DFT results

crystal  system  functional  remark  quadrupole coupling C_Q of ¹⁷O [MHz]
amorphous InGaZnO4 of low density (5.24 g/cm³)  O atom (bonded to 2 In and 1 Ga; 3.36 Å from the defect) at interstitial H (charge -1; as a hydroxyl; nearest metals Ga at 2.4 Å, Zn at 2.5 Å, Ga at 3.1 Å, Ga at 3.6 Å and Zn at 3.6 Å)  LAK on r²SCAN geometries  such values missed their lab check; a learned potential made the glass; it may ionize in a larger cell; metals trap two of the electrons, and in HSE06 such forms are almost never as stable as charge +1; includes a lasting rearrangement of the glass  3.54